DFT results

glassy InGaZnO₄, O atom (neighbours Zn at 1.93 Å (which has 4 O), Zn at 1.97 Å (4 O), Zn at 2.10 Å (4 O), In at 2.10 Å (5 O); 2.32 Å from the defect) at an O vacancy holding one H (charge -1; as H on metal; the missing O was bonded to 1 Ga and 3 Zn; nearest metals Zn at 1.8 Å, Zn at 1.9 Å, Zn at 2.0 Å, Ga at 3.0 Å and In at 3.3 Å); r2SCAN meta-GGA (remark: not checked against measurements; a learned potential made the glass; it may ionize in a larger cell; metals trap two of the electrons, and in HSE06 such forms are almost never as stable as charge +1; without the cell's charged background, about 0.2 eV higher per unit of positive charge; with the core hole its sign may differ); initial-state O 1s binding-energy shift (relative to its element's mean in the defect-free film) -0.42 eV; initial-state O 1s binding-energy shift (relative to the same atom without the defect) -0.79 eV